Calculated properties

hafnium zirconium oxide (HfZrO4) (space group #7), defect pair of Al incorporated on the Hf sublattice and the O vacancy, polar orthorhombic phase, Hf and Zr in alternate (001) planes, charge +2, spin 1/2, on the O site with 2 Hf and 2 Zr at a mean 2.19 Å, about C1 symmetry, nucleus: Hf with 7 O at 2.05 to 2.29 Å, 3.75 Å from the atom with the most spin; PBEsol on HSE06 geometries; atomic spin population (Voronoi partitioning): 0.000 electrons
bare TiN(100), 2,2,6,6-tetramethyl-3,5-heptanedione (enol) adsorbed, 1.78 nm² cell; r2SCAN+rVV10; shortest distance from the molecule's O to the surface's Ti: 2.01 angstrom; shortest distance from the molecule's C to the surface's Ti: 2.30 angstrom; maximum C-O bond strain in the molecule on adsorption: 14 %; net Bader charge on the adsorbed molecule: -1.24 e
zincite (ZnO), Ge incorporated on the Zn sublattice, charge +2, no free-carrier scattering, 1e20 defects/cm³, 300 K, relaxation-time approximation; HSE06 (partly with r2SCAN force constants) + T-matrix and Boltzmann transport (remark: the same calculation in r2SCAN missed its lab check on dopants that give free carriers; the defect's scattering is probably a little low); vibrational frequency below which modes carry 50% of the phonon heat flux: 1.8 THz; MFP below which phonons contribute 50% of the lattice thermal conductivity: 190 nm
gaseous GaCl3(PH3), name: trichloro(phosphine)gallium; ωB97X-D3(BJ); Ga(center)–Cl(ligand) distance: 2.149 angstrom; internuclear separation R(Ga–P): 2.454 angstrom; bond angle ∠(Cl–Ga–Cl): 117 deg; chlorine–gallium–phosphorus angle: 100 deg
near-interface trivalent silicon (two Si back bonds, one O back bond), HfO2/SiO2 bilayer on Si(001), 0.5 Å into the Si from interface 4, the lower (001) face of Si against SiO2, total charge -1, reaction: Si-H + H in a bond of the channel → bare Si + H2; r2SCAN + harmonic transition-state theory (remark: one path at one site in one model; the bonds that change differ from those named; the products have a lower arrangement; only H's modes are counted; no tunnelling; the same calculation in HSE06 missed its lab check); hydrogen/deuterium rate ratio of the back reaction at 125 °C: 3.3; hydrogen/deuterium rate ratio of the back reaction at 400 °C: 2.5
the reaction CH3I* → CH3* + I* on Al-terminated Al3Ti(110); harmonic transition-state theory on RPBE//rev-vdW-DF2; log10 of the forward rate constant in s⁻¹ at 200 °C: 5.4; log10 of the forward rate constant in s⁻¹ at 300 °C: 6.6; log10 of the forward rate constant in s⁻¹ at 400 °C: 7.5; log10 of the reverse rate coefficient in s⁻¹ per surface site at 300 °C, for unit coverages of the reacting species: -4.6; log10 of the fraction of gas-phase collisions with the surface that lead to reaction at 300 °C: -8.5
HfBr4 adsorbed on hydroxylated anatase TiO2(001) with 4.7 × 10¹⁴ terminal OH per cm², coverage 0.78 per nm², intact; ωB97M-V//r2SCAN+rVV10 (remark: not checked against measurements; distant slab atoms move, so it may depend on the cell's size; the real surface's reconstruction is left out); adsorption energy, defined as E(adsorbate/surface) − E(surface) − E(free adsorbate): -1.97 eV
gas-phase dissociative ionization e⁻ + Ru(PhEt)(chd) → Ru(PhEt)⁺ + chd + 2 e⁻, PhEt: ethylbenzene, chd: 1,3-cyclohexadiene; r2SCAN-D4//ωB97X-D3(BJ) (remark: not checked against measurements); thermochemical threshold at 0 K: 9.85 eV
reaction Ni(iPr-amd)* → Ni* + iPr-amd* on Al/Ni-terminated NiAl(110), iPr-amd: N,N'-diisopropylacetamidinate; RPBE//rev-vdW-DF2 (remark: this method puts whole depositions too far uphill); reaction energy for separately adsorbed reactants and products: 0.54 eV
bare Mo(110) surface, inhibitor layer of butyltrihydroxysilane (bound by Si(nBu)(OH)3 → SiC4H11O3* + ½ H2), 1.54 nm² cell; optB88-vdW//r2SCAN+rVV10 (remark: r2SCAN+rVV10 missed its lab check on layers' densities and losses; its electronic state is in doubt); θ_sat, until sites run out or further molecules gain over 1.7 eV less than the first: 5.2 molecules per nm²
low-density amorphous InGaZnO4 (5.53 g/cm³), O atom (bonded to 1 In and 2 Ga; 3.48 Å from the defect) at an O vacancy holding two H (charge +2; as one H on metal and a hydroxyl; the missing O was bonded to 2 In and 1 Zn; nearest metals In at 2.1 Å, In at 2.1 Å, Zn at 2.6 Å, Zn at 3.6 Å and Zn at 3.6 Å); LAK on r2SCAN geometries (remark: such values missed their lab check; a learned potential made the glass); C_Q(¹⁷O): 5.15 MHz
V_O+2H complex in a-InGaZnO (In:Ga:Zn = 10:1:1); HSE06 (relaxed in HSE06) (remark: a learned potential made the glass; not checked against measurements; a larger cell would probably lower r2SCAN's barrier at most sites); standard deviation σ over sites of the smallest single-jump barrier from two H on metal atoms to molecular H2 in the 0 charge state: 0.32 eV